Calculated properties

formula, symmetry, theory, density of states at the Fermi level [per eV per atom]
Ca2Au4Zn3, Cmce, r²SCAN, 0.31
CaLaIrGa, Amm2, r²SCAN, 0.62
ZrFe6Ge6, Immm, r²SCAN, 0.36
Zr5Fe4Ir, P4/mmm, r²SCAN, 0.73